Simulation summary

An In atom (bonded to 5 O; 2.86 Å from the defect) at an O vacancy holding two H (charge +2; as one H on metal and a hydroxyl; the missing O was bonded to 3 In; nearest metals In at 2.0 Å, In at 2.3 Å, In at 2.7 Å, Zn at 2.8 Å and In at 3.5 Å) in indium zinc oxide (amorphous, 5 In per 1 Zn) was studied in HSE06 on r2SCAN geometries (remark: such values missed their lab check, which had only other elements; a learned potential made the glass), where its nuclear quadrupole interaction constant C_Q(¹¹⁵In) equals 214 MHz.
the gas-phase protolysis WOF4 + HBr → WOBrF3 + HF was studied in PBE0-D3(BJ)//ωB97X-D3(BJ) (remark: the same calculation in ωB97M-V missed its lab check on transition metals' reaction enthalpies), where its molar reaction enthalpy ΔrH at T = 298 K equals 21.6 kJ/mol.
interstitial O near the interface of orthorhombic Hf0.5Zr0.5O2(100) on amorphous SiO2 (3.0 Å into the orthorhombic Hf0.5Zr0.5O2 from interface 2, bonded to 1 Hf + 2 Zr at charge +1, bonded to 1 Hf + 2 Zr at charge -2, Fermi level at the VBM of orthorhombic Hf0.5Zr0.5O2, against O2 molecules) was studied in r²SCAN (remark: one site in one model; the defect moves or rebonds away from this site; its depth differs with its charge; not checked against measurements), where its formation energy for a defect charge of -1 equals 3.18 eV and its formation energy for a defect charge of -2 equals 4.28 eV.
Within PW6B95-D3(BJ)//ωB97X-D3(BJ), the reactant complex of the gas-phase protolysis Rh(EtCp)(cod) + HCOOH → Rh(HCOO)(cod) + EtCpH (singlet; EtCpH: 1-ethylcyclopentadiene, cod: 1,5-cyclooctadiene) (remark: not checked against measurements) is found to have a relative enthalpy at 298 K (vs. separated reactants) of -33.9 kJ/mol.
Within rev-vdW-DF2, SiH3 on tetragonal MoSi2(112), Si-terminated, precovered with C6H6 (1.8 nm⁻²) (in-plane cell area 1.65 nm²) (remark: this method missed its lab check on clean surfaces; an adsorbed state may be short-lived; the clean surface's cell may differ in width) is found to have an E_ads − E_ads(clean surface), positive if weaker of 0.19 eV.
Within transition-state theory on RPBE with PBEsol's prefactor, a single Ti adatom on Ti(0001) under 1.5% biaxial tensile strain (remark: not checked against measurements; only a scale, as the barrier is under 3 kT) is found to have a site-to-site jump frequency per path along the easiest direction at 25 °C of 9.9e+10 s⁻¹, a site-to-site jump frequency per path along the easiest direction at 100 °C of 1.6e+11 s⁻¹, a site-to-site jump frequency per path along the easiest direction at 250 °C of 2.9e+11 s⁻¹ and a site-to-site jump frequency per path along the easiest direction at 400 °C of 4e+11 s⁻¹.
Within ωB97X-D3(BJ), the transition state of the gas-phase ligand exchange Pt(MeCp)(CH3)3 + Al(C2H5)3 → Pt(C2H5)(MeCp)(CH3)2 + Al(C2H5)2(CH3) (singlet path, step 2 of 2) is found to have a separation of the aluminum and carbon atoms between which the reaction forms a bond of 1.99 Å and a Mayer bond order of the Al–C bond formed in the reaction of 0.92.
Within harmonic transition-state theory on rev-vdW-DF2, HI* → H* + I* on CO-precovered Rh(111) (9.9 CO/nm²) (in-plane cell area 1.01 nm²) (remark: this method missed its lab check on clean surfaces' barriers) is found to have a log10 of the reverse rate coefficient in s⁻¹ per surface site at 300 °C, for unit coverages of the reacting species of -0.1.
Within r2SCAN ΔSCF on r2SCAN+rVV10 geometries, a C atom (bonded to H and 2 C, and to Si of the surface; one of 2 alike) of intact adsorbed phenol on bare Si(100), with buckled dimers (p(2×2)) (coverage 0.85 per nm²) is found to have a C 1s core ionization energy (relative to the vacuum level of the surface with no adsorbate, calibrated using one experimental peak) of 289.38 eV.
gaseous Sb(NH2)3 (name: triamidoantimony) was studied in binary-encounter-Bethe (BEB) theory on G0W0 levels//ωB97X-D3(BJ) (remark: not checked against measurements), where its incident electron energy at maximum ionization cross section equals 70 eV.
Within PBEsol, a kink in the [1-11]-oriented step on the (110) surface of RuAl (Pm-3m) (unreconstructed stepped (10 7 -2) surface, kink–kink distance 12.0 Å, terrace width 8.9 Å, kink deficient in aluminum by 0.5 atoms with respect to bulk and terrace stoichiometry, the Ru atom having 8 neighbours inside 3.09 Å) is found to have an outward displacement from the bulk position normal to the vicinal surface of -0.16 Å, a mean bond strain with respect to the bulk crystal of -2.0 % and an occupied d-band center relative to the Fermi level of -1.81 eV.
Within r²SCAN, Zn-site Sn in zinc-blende ZnS (F-43m) (charge state 0) (remark: such values missed their lab check, which had only other elements) is found to have a S 2p BE(defective) − BE(pristine), initial state only, 3-atom mean for the lower-valued of 2 kinds of site at 2.7 Å from the defect centre of -0.39 eV, an initial-state ΔEB(S 2p) w.r.t. perfect crystal (one atom at r = 2.7 Å from defect center, higher-valued of 2 site types at this r) of 0.11 eV, a Zn 2p core-electron binding energy shift ΔCEBE referenced to defect-free bulk (initial-state model, mean of 3 atoms at a distance of 3.6 Å from the defect centre) of 0.03 eV, a Zn 2p core-electron binding energy shift ΔCEBE referenced to defect-free bulk (initial-state model, mean of 6 atoms at a distance of 4.0 Å from the defect centre) of 0.00 eV, a Zn 2p core-electron binding energy shift ΔCEBE referenced to defect-free bulk (initial-state model, mean of 3 atoms at a distance of 4.1 Å from the defect centre) of 0.06 eV and a S 2p core-electron binding energy shift ΔCEBE referenced to defect-free bulk (initial-state model, mean of 3 atoms at a distance of 4.1 Å from the defect centre) of 0.07 eV.
Ge-site Os in rutile GeO2 (P42/mnm) (charge +1, spin 3/2, about D2h symmetry, nucleus: Ge with 6 O at 1.84 to 1.91 Å, 2.94 Å from the atom with the most spin, mean of 2 alike) was studied in r2SCAN on HSE06 geometries (remark: the ground state is unsure), where its ⁷³Ge quadrupolar coupling constant equals 13.5 MHz and its site spin magnetisation (Voronoi-cell integration) equals 0.016 electrons.
A Ru atom (in a molecule with no bond to the surface; bonded to 7 C) of intact adsorbed tricarbonyl(2,3-dimethylbutadiene)ruthenium on hydroxylated α-Al2O3(0001), with 15.3 bridging OH per nm² (coverage 0.73 per nm²) was studied in r2SCAN on r2SCAN+rVV10 geometries, where its Bader atomic charge q(Ru) in the electronic ground state equals 0.75 e, its Bader charge of Ru with the core hole (hole charge included) equals 0.38 e and its Bader electron gain ΔN of the adsorbate in response to core ionization (overestimates the transferred charge) equals 0.06.
Within G0W0@ωB97X-D3(BJ)//ωB97X-D3(BJ), gaseous ZnMe(StBu) (name: (tert-butanethiolato)(methyl)zinc) (remark: not checked against measurements) is found to have an IE of occupied level 8, numbered from the top with degenerate levels merged of 14.0 eV, an IE of occupied level 9, numbered from the top with degenerate levels merged of 15.3 eV, an IE of occupied level 10, numbered from the top with degenerate levels merged of 15.3 eV, an IE of occupied level 11, numbered from the top with degenerate levels merged of 15.4 eV, an IE of occupied level 12, numbered from the top with degenerate levels merged of 16.7 eV and an IE of occupied level 13, numbered from the top with degenerate levels merged of 16.9 eV.
Within r2SCAN+rVV10, a perovskite BaZrO3 supercell of 8 formula units with 1 Zr replaced by Ca and 1 O removed (min-energy config. found, stress = 0, SG Pm, axes apc ≤ bpc ≤ cpc) (remark: not checked against measurements; the cell is polar, so this may be a frozen ferroelectric's response; includes local shifts around the defects) is found to have an ionic polarization P_ion (nominal charges) of 1.8 μC cm⁻².
Interstitial vanadium in NbSi2 (P6222) was studied in r²SCAN, where its partial charge on vanadium from Bader analysis equals 0.16 e, its magnetic moment on the V atom equals 0 Bohr magnetons, its Ω_rel equals 19.5 Å^3, its shortest vanadium-silicon distance equals 2.19 Å and its shortest vanadium-niobium distance equals 2.55 Å.
Within ωB97X-D3(BJ), the vapor-phase conversion of W(CO)5 into WH(CH3O)(CO)5 via CH3OH oxidative addition (remark: the path may end in a higher isomer of the product) is found to have an O–H distance in the product (broken bond) of 3.63 Å and a Mayer bond order (MBO) of the cleaved O–H bond in the product of 0.03.
Within CCSD(T)//ωB97X-D3(BJ), gaseous AlMe2(CH2SiMe3) (name: dimethyl(trimethylsilylmethyl)aluminium) (remark: not checked against measurements; the ion is at best metastable) is found to have an adiabatic electron affinity of 0.13 eV and a negative-ion vertical detachment energy of 0.80 eV.
W substituting for Al at the Σ11 (113)[1-10] symmetric tilt grain boundary in L12 Al3Sc (substituting on the most open Al site, one solute atom per 1.11 nm²) was studied in r²SCAN (remark: not checked against measurements), where its E_seg relative to a substitutional site in bulk Al3Sc (negative if bound) equals -0.17 eV.
Al-site Cd in InAlP2 (P-4m2) was studied in r2SCAN with HSE06 band edges (remark: may be too deep; only probably shallow; this method missed its lab check), where its acceptor level (0/−) above Ev equals 0.10 eV and its acceptor level (0/−) below Ec equals 2.16 eV.
Mo on Ti's site in tetragonal SrTiO3 (I4/mcm) (charge +2) was studied in r²SCAN (remark: such values missed their lab check, which had only other elements), where its Sr 3d core-electron binding energy shift ΔCEBE referenced to defect-free bulk (initial-state model, mean of 8 atoms at a distance of 3.4 Å from the defect centre) equals 0.03 eV, its initial-state Ti 2p core-level shift ΔEB with respect to the perfect crystal for the atom at 4.0 Å from the defect centre equals 0.01 eV and its initial-state Ti 2p core-level shift ΔEB with respect to the perfect crystal for the atom at 5.5 Å from the defect centre equals 0.04 eV.
Within DD-r2SCAN, Zr-site Nb in monoclinic ZrO2 (P21/c) (total spin moment of 0 μB in the +1 charge state and 1 μB in the 0 charge state) is found to have a donor level (+/0) above Ev of 4.13 eV and a donor level (+/0) below Ec of 1.88 eV.
Within LAK ΔSCF on r2SCAN geometries, the metal atom (of those within 4 Å) whose 1s level changes most at an O vacancy (charge +2) in amorphous In-Ga-Zn oxide (In:Ga:Zn = 2:1:1) (remark: not checked against measurements; a learned potential made the glass; without the cell's charged background, about 0.2 eV higher per unit of positive charge; most sites include a lasting rearrangement of the glass) is found to have a Ga 2p core-level shift (CLS) averaged over 5 Ga sites and referenced to the mean Ga binding energy in the defect-free film of 0.39 eV, a Ga 2p CLS (min. of 5 Ga sites, site BE minus average Ga BE in the defect-free film) of -0.16 eV and a XPS binding-energy shift of Ga 2p from the gallium average in the defect-free film (highest value among 5 sites where the probed atom is Ga) of 0.96 eV.